DFT results

We ran r2SCAN meta-GGA on NaEuCr$_{2}$O$_{8}$ in I$\bar{4}$m2, tetragonal and found that its calculated minimum vertical gap between the valence and conduction bands is 0.66 eV.

We ran HSE06 hybrid DFT on AgPO$_{3}$ (silver metaphosphate) in P2$_{1}$/c, monoclinic and found that its calculated minimum vertical gap between the valence and conduction bands is 4.17 eV and its calculated band gap with SOC is 3.78 eV.